Calculated properties

Compound; Symmetry; Theory; Result
orthorhombic Y3Sc5; No. 25; r²SCAN; "electrons per atom (filled shells, Y 4d) 2.2; band centre from the Fermi level (filled shells, Y 4d) -1.04 eV; electrons per atom (filled shells, Sc 3d) 1.8; band centre from the Fermi level (filled shells, Sc 3d) -0.91 eV"
orthorhombic MgAgAl; No. 74; r²SCAN; resistivity times mean free path along worst axis 18.6 ×10⁻¹⁶ Ω m²